First-principles data

DFT (r2SCAN) gives Ca2Zn3Ge [Pmc21] an avg. Bader charge (Ca) of 1.36 e, an avg. Bader charge (Zn) of -0.50 e and an avg. Bader charge (Ge) of -1.22 e.
DFT (r2SCAN) gives Ti3Ru2Ir [#123] a volume of 14.6 A^3/atom.
DFT (r2SCAN) predicts that Sr2PdZn2 [#38] has a Pd 4d orbital occupancy per atom of 9.7, a DOS-weighted average of E − EF over occupied Pd 4d states of -2.96 eV, a Zn 3d orbital occupancy per atom of 10 and a DOS-weighted average of E − EF over occupied Zn 3d states of -7.37 eV.
r²SCAN+U gives SrLaFeSnO6 [#7] a hole effective mass at 10° from the c axis of 2.4 m0, an effective mass of holes in the b direction of 3.0 m0 and a m* of holes at 10° from the normal to (100) of 3.2 m0.
DFT (r2SCAN) gives UVP [#62] a magnetization M of 0.42 μB per atom.
DFT (r2SCAN) gives MoCr2Pt8 [#12] a Mo 4d projected DOS at the Fermi level (states/eV per Mo atom) of 1.19, a Cr 3d projected DOS at the Fermi level (states/eV per Cr atom) of 0.95 and a Pt 5d projected DOS at the Fermi level (states/eV per Pt atom) of 0.66.
DFT (r2SCAN) gives LaIrBN [#129] a volume of 14.2 A^3/atom.
DFT (r2SCAN) predicts that Li2BiPuO6 [#148] has a calculated lowest direct bandgap of 1.31 eV and a calculated band gap including spin-orbit coupling of 1.05 eV.